Simulation summary

## CaCo2MnO6 (No. 188)
r²SCAN results
calculated min. direct gap: 1.91 eV